Simulation summary

We ran r²SCAN on the titanium–hydrogen complex (Ti(Hf)–H(i)) in ordered Hf0.5Zr0.5O2 (Pc) (polar orthorhombic phase, Hf and Zr in alternate (001) planes, charge +1, C1 symmetry, local vibrational mode: the 2nd highest of 2, a bend or wag of H across its bond to O) and found that its mode kinetic energy fraction on the defect H is 0.91 and its fractional contribution to the kinetic energy of the mode from one oxygen atom located 0.97 Å from the defect hydrogen is 0.04.